DFT results

PBE+D3 predicts that In3Sb3SeTe2S6 [Cm] has a mixing enthalpy with respect to Cm In$_{3}$Sb$_{3}$SeTe$_{8}$ and Cm In$_{3}$Sb$_{3}$SeS$_{8}$ of 15.88 meV per atom.